DFT-r2SCAN predicts that rhombohedral EuRb3F6 (R-3m) has a formation enthalpy of -3.3 eV atom⁻¹.